a-InGaZnO<sub>4</sub> cooled at a rate of 270 × 10¹² K/s, O atom (bonded to 1 Ga and 3 Zn; 2.78 Å from the defect) at interstitial H (charge -1; as H on metal; nearest metals Zn at 1.6 Å, Zn at 1.8 Å, In at 2.7 Å, Zn at 3.2 Å and Zn at 3.6 Å)
functional: r2SCAN meta-GGA
remark: not checked against measurements; a learned potential made the glass; the structure isn't a minimum in HSE06; usually not the lowest form at this charge; without the cell's charged background, about 0.2 eV higher per unit of positive charge; with the core hole its sign may differ
initial-state O 1s core-level binding energy shift relative to the O average in the defect-free film: -0.30 eV
initial-state oxygen 1s core-electron binding energy minus that of the same atom without the defect: -0.22 eV